First-principles data

## clean (010) face of orthorhombic NiSi (Pnma, shortest axis b), surface Ni atom (bonded to 4 Si, and to S of the adsorbate; 0.2 Å above the adsorbate-free surface's top heavy atom) beside reacted SF6 (split into F3S (on Ni) and 3 × F (on Si)), coverage 0.89 per nm²
RPBE ΔSCF on r2SCAN+rVV10 geometries results
remark: its lab check passed, but had no case like this; the thin slab distorts; the surface is metastable, as it has a lower form; other products may be lower
Ni 2p3/2 chemical shift referenced to the substrate's own Ni 2p3/2 line: 0.37 eV